First-principles data

* amorphous SiO2 surface bearing 4.1 OH groups per nm², reaction O-[C5H13O2Si]* + HfCp(NMe2)3 → O-Hf(C5H5)(NMe2)2* + [C5H13O2Si]NMe2 (HfCp(NMe2)3 = (cyclopentadienyl)tris(dimethylamido)hafnium) at a full inhibitor layer of trimethoxy(propyl)silane (bound by Si(nPr)(OMe)3 + H* → SiC5H13O2* + CH4O; 2.8 per nm²), less one molecule per cell,, lateral cell area 1.45 nm², under 10 Pa of gas: transition-state theory on optB88-vdW//r2SCAN+rVV10 (remark: not checked against measurements; an unconfirmed saddle; one patch of a glass that a learned potential made; the separated products may be too high; the slab has a lower form; with estimated vibrations) log10 of the site-normalised net rate (s⁻¹) at 150 °C, parallel reactions not considered -23.3, log10 of the site-normalised net rate (s⁻¹) at 250 °C, parallel reactions not considered -19.8, log10 of the site-normalised net rate (s⁻¹) at 350 °C, parallel reactions not considered -17.4
* bare Pt(111), reaction BuSH → C4H9S* + H* (by C-H scission; BuSH = butanethiol), 1.07 nm² cell, gas at 10 Pa: transition-state theory on optB88-vdW//r2SCAN+rVV10 (remark: r2SCAN+rVV10 missed its lab check on sticking probabilities; assumes that the H is carried off; its electronic state is in doubt; with estimated vibrations) log10 of the site-normalised net rate (s⁻¹) at 150 °C, parallel reactions not considered 1.5, log10 of the site-normalised net rate (s⁻¹) at 250 °C, parallel reactions not considered 3.5, log10 of the site-normalised net rate (s⁻¹) at 350 °C, parallel reactions not considered 4.2, log10 of the site-normalised net rate (s⁻¹) at 450 °C, parallel reactions not considered 3.9
* amorphous Ta2O5 surface bearing 4.7 OH groups per nm², reaction C4H9S* → C4H8 + S* + H* at a full inhibitor layer of butanethiol (bound by BuSH + OH* → C4H9S* + H2O; 3.1 per nm²), in-plane cell area 1.27 nm²: transition-state theory on optB88-vdW//r2SCAN+rVV10 (remark: r2SCAN+rVV10 missed its lab check on layers' densities and losses; one patch of a glass that a learned potential made; the slab has a lower form) log10 of the site-normalised net rate (s⁻¹) at 150 °C, parallel reactions not considered -7.1, log10 of the site-normalised net rate (s⁻¹) at 250 °C, parallel reactions not considered -3.2, log10 of the site-normalised net rate (s⁻¹) at 350 °C, parallel reactions not considered -0.6, log10 of the site-normalised net rate (s⁻¹) at 450 °C, parallel reactions not considered 1.3
* amorphous Si3N4 surface with 4.3 NH2 nm⁻² and 4.3 NH nm⁻², reaction [C2H3O2]* + HfI4 → I* + [C2H3O2]HfI3 at a full inhibitor layer of acetic acid (bound by AcOH + NH2* → C2H3O2* + NH3; 4.3 per nm²), lateral cell area 1.16 nm², under 10 Pa of gas: transition-state theory on r2SCAN+rVV10 (remark: not checked against measurements; its edge-sharing tetrahedra may be unusually reactive; one patch of a glass that a learned potential made; the slab has a lower form; with estimated vibrations) log10 of the site-normalised net rate (s⁻¹) at 150 °C, parallel reactions not considered -21.9, log10 of the site-normalised net rate (s⁻¹) at 250 °C, parallel reactions not considered -16.7, log10 of the site-normalised net rate (s⁻¹) at 350 °C, parallel reactions not considered -14.3